r2SCAN+U run on Na3CrP2O8 [C2/m, No. 12] finished: average Bader volume per Na atom = 8.2 Å3, average Bader volume per Cr atom = 7.8 Å3, average Bader volume per P atom = 2.8 Å3, average Bader volume per O atom = 14.7 Å3
r2SCAN meta-GGA run on In3PtTi12 [P4/mmm, No. 123] finished: average Bader volume per Ti atom = 14.6 Å3, average Bader volume per Pt atom = 28.5 Å3, average Bader volume per In atom = 28.3 Å3
r2SCAN+rVV10 run on NaNbOCl4 [C2] finished: average Bader volume per Na atom = 10.4 Å3, average Bader volume per Nb atom = 10.2 Å3, average Bader volume per O atom = 14.8 Å3, average Bader volume per Cl atom = 30.7 Å3
r2SCAN meta-GGA run on Al2NiTi [P4/mmm, No. 123] finished: average Bader volume per Ti atom = 12.9 Å3, average Bader volume per Ni atom = 19.1 Å3, average Bader volume per Al atom = 11.7 Å3
r2SCAN meta-GGA run on TaAmYb2O6 [P21/c, No. 14] finished: average Bader volume per Yb atom = 14.1 Å3, average Bader volume per Am atom = 18.9 Å3, average Bader volume per Ta atom = 9.1 Å3, average Bader volume per O atom = 13.5 Å3
r2SCAN meta-GGA run on Pr2Te4O11 [C2/c, No. 15] finished: average Bader volume per Pr atom = 16.4 Å3, average Bader volume per Te atom = 18.4 Å3, average Bader volume per O atom = 14.7 Å3
r2SCAN meta-GGA run on VMg15 [P-6m2, No. 187] finished: average Bader volume per Mg atom = 17.7 Å3, average Bader volume per V atom = 68.4 Å3
r2SCAN meta-GGA run on Ga2La2Si [Cmcm, No. 63] finished: average Bader volume per La atom = 24.7 Å3, average Bader volume per Ga atom = 22.7 Å3, average Bader volume per Si atom = 28.4 Å3
r2SCAN meta-GGA run on BaIr6Al12 [R-3m] finished: average Bader volume per Ba atom = 26.8 Å3, average Bader volume per Ir atom = 35.2 Å3, average Bader volume per Al atom = 7.4 Å3
r2SCAN meta-GGA run on lanthanum aluminum oxide (LaAlO3) [P21/c, No. 14] finished: average Bader volume per La atom = 19.5 Å3, average Bader volume per Al atom = 3.6 Å3, average Bader volume per O atom = 17.8 Å3
r2SCAN meta-GGA run on Mn13Ge2 [P-1] finished: average Bader volume per Mn atom = 14.1 Å3, average Bader volume per Ge atom = 19.3 Å3
r2SCAN meta-GGA run on InMg7 [I4/mmm, No. 139] finished: average Bader volume per Mg atom = 17.7 Å3, average Bader volume per In atom = 56.0 Å3
r2SCAN meta-GGA run on Cu2RuLa2 [C2/m, No. 12] finished: average Bader volume per La atom = 23.8 Å3, average Bader volume per Ru atom = 24.2 Å3, average Bader volume per Cu atom = 20.8 Å3
r2SCAN meta-GGA run on Zn6Ag2Pt [C2/c, No. 15] finished: average Bader volume per Pt atom = 20.2 Å3, average Bader volume per Ag atom = 17.9 Å3, average Bader volume per Zn atom = 13.0 Å3
r2SCAN meta-GGA run on PbCo2Lu2 [Cmmm, No. 65] finished: average Bader volume per Lu atom = 15.8 Å3, average Bader volume per Co atom = 18.0 Å3, average Bader volume per Pb atom = 33.4 Å3
r2SCAN meta-GGA run on In4ZnAg3Sr2 [P-4m2, No. 115] finished: average Bader volume per Sr atom = 21.1 Å3, average Bader volume per Ag atom = 26.6 Å3, average Bader volume per Zn atom = 21.4 Å3, average Bader volume per In atom = 26.9 Å3